First-principles data

YTaO4(001)/tetragonal HfO2(100) stack by r²SCAN+rVV10 -> work of interfacial separation 1.67 J/m^2, closest atomic contact across the interface 2.13 angstrom, interfacial dipole energy 0.614 eV